| formula | system | theory | remark | result |
|---|---|---|---|---|
| cluster of 4 Sn atoms on a MoS2 monolayer | lowest form found, unreacted with the surface | GGA-PBEsol | the same calculation in r2SCAN+rVV10 missed its lab check; the program warned about an electronic state | cohesive energy per atom of the adsorbed cluster, including its bonding to the surface, vs. free atoms (positive = bound) 2.66 eV |
| In_4 cluster on Si(111):H with each top-layer Si atom bonded to one H | lowest form found, unreacted with the surface | HSE06+D3(BJ)//r2SCAN+rVV10 | the same calculation in r2SCAN+rVV10 missed its lab check; a larger cell may hold a lower, longer shape; rests on an intact structure that is metastable against reacting with the surface | cohesive energy per atom of the adsorbed cluster, including its bonding to the surface, vs. free atoms (positive = bound) 1.55 eV; energy required to break up into separate 2- and 2-atom clusters on the surface 1.48 eV |
| a 4-atom Pt cluster on bare monoclinic HfO2(-111) | lowest form found, unreacted with the surface | HSE06+D3(BJ)//r2SCAN+rVV10 | the same calculation in r2SCAN+rVV10 missed its lab check | cohesive energy per atom of the adsorbed cluster, including its bonding to the surface, vs. free atoms (positive = bound) 4.01 eV; energy required to break up into separate 2- and 2-atom clusters on the surface 2.19 eV |
| a 3-atom Pt cluster on bare cubic TaN(100), distorted | lowest form found, unreacted with the surface | GGA-PBEsol | the same calculation in r2SCAN+rVV10 missed its lab check; the program warned about an electronic state; a soft, vacancy-free slab, unlike the real crystal | cohesive energy per atom of the adsorbed cluster, including its bonding to the surface, vs. free atoms (positive = bound) 5.70 eV |
| Pt_n cluster (n = 2) on a clean wurtzite ZnO(10-10) slab | lowest form found, unreacted with the surface | GGA-PBEsol | the same calculation in r2SCAN+rVV10 missed its lab check; the program warned about an electronic state | cohesive energy per atom of the adsorbed cluster, including its bonding to the surface, vs. free atoms (positive = bound) 3.77 eV |
| 6-atom Sn cluster on hydroxylated α-Al2O3(0001), with 15.3 bridging OH per nm² | lowest form found, unreacted with the surface | GGA-PBEsol | the same calculation in r2SCAN+rVV10 missed its lab check; the program warned about an electronic state | cohesive energy per atom of the adsorbed cluster, including its bonding to the surface, vs. free atoms (positive = bound) 3.00 eV |
| Sn_3/TiN(111)-Ti (clean surface, Ti-terminated) | lowest form found, unreacted with the surface | RPBE | the same calculation in r2SCAN+rVV10 missed its lab check; a much lower form may have been missed; the slab's magnetism may be an artefact | cohesive energy per atom of the adsorbed cluster, including its bonding to the surface, vs. free atoms (positive = bound) 3.94 eV |
| Ru6 adsorbed on NH2-terminated α-cristobalite SiO2(101) with 4.9 groups per nm² | lowest form found, unreacted with the surface | HSE06+D3(BJ)//r2SCAN+rVV10 | the same calculation in r2SCAN+rVV10 missed its lab check; may include a change of the surface itself; the surface is metastable, as it has a lower form | cohesive energy per atom of the adsorbed cluster, including its bonding to the surface, vs. free atoms (positive = bound) 3.07 eV; energy required to break up into separate 4- and 2-atom clusters on the surface 3.52 eV |
| Pt_2 on unpassivated Ge(100) p(2×2) (buckled-dimer reconstruction) | lowest form found, including any reaction with the surface | HSE06+D3(BJ)//r2SCAN+rVV10 | the same calculation in r2SCAN+rVV10 missed its lab check; may include a change of the surface itself; it reacts with the surface, and a lower structure may well be missing; the program warned about an electronic state | cohesive energy per atom of the adsorbed cluster, including its bonding to the surface, vs. free atoms (positive = bound) 5.32 eV |
| Ta(110)-supported Sn3 cluster | lowest form found, unreacted with the surface | GGA-PBEsol | the same calculation in r2SCAN+rVV10 missed its lab check; the program warned about an electronic state | cohesive energy per atom of the adsorbed cluster, including its bonding to the surface, vs. free atoms (positive = bound) 4.62 eV |
| a 5-atom Pt cluster on W(110) | lowest form found, unreacted with the surface | GGA-PBEsol | the same calculation in r2SCAN+rVV10 missed its lab check; the program warned about an electronic state | cohesive energy per atom of the adsorbed cluster, including its bonding to the surface, vs. free atoms (positive = bound) 7.29 eV |
| 4-atom Ni cluster on bare β-Si3N4(0001) | lowest form found, unreacted with the surface | rev-vdW-DF2 | the same calculation in r2SCAN+rVV10 missed its lab check; the program warned about an electronic state; the surface is metastable, as it has a lower form | cohesive energy per atom of the adsorbed cluster, including its bonding to the surface, vs. free atoms (positive = bound) 4.59 eV |